With r²SCAN, we obtain for RuSi<sub>2</sub>Ta<sub>2</sub> in P4/mbm a bulk modulus of 234 GPa.

Calculations on Al<sub>4</sub>As<sub>4</sub>InN in R3m (on the lattice of InAl4NP4) with HSE06 yield a calculated VBM–CBM gap of 0.00 eV.

With PET-OMAD-S (machine-learned potential), we obtain for AuBi in I4/m a mean atomic volume of 25.8 A^3/atom.

With MS0, we obtain for SnTiO3 in I4/m (remark: doubtful: it includes the strain energy of another functional's geometry) a ΔE<sub>f</sub> of -2.46 eV/atom.